At the r2SCAN meta-GGA level, an O atom (bonded to 2 In and 1 Zn; 3.81 Å from the defect) at an O vacancy (charge 0; the missing O was bonded to 3 In and 1 Ga; nearest metals In at 2.2 Å, Ga at 2.2 Å, In at 2.4 Å, In at 2.8 Å and In at 3.0 Å) in InGaZnO4 (amorphous, low density, 5.53 g/cm³) (remark: such values missed their lab check; a learned potential made the glass) shows a ¹⁷O quadrupolar coupling constant C_Q of 4.36 MHz and an EFG tensor asymmetry of 0.71.